First-principles data

Formula	Space group	Method	Result
Na2Nb2(P2O7)3	P63/m	hybrid DFT (HSE06)	calculated band gap E$_g$ 4.34 eV
CdRhTeO6	P-31c	hybrid DFT (HSE06)	calculated direct band gap 1.70 eV